Calculated properties

Hf(NEtMe)4 adsorbed on α-quartz SiO2(0001) with 9.7 geminal silanols per nm², coverage 0.70 per nm², intact | r2SCAN+rVV10 (remark: this method missed its lab check; at best metastable, as a reacted form is lower in r2SCAN+rVV10) | E<sub>ad</sub> (negative values indicate attraction to the surface) -0.84 eV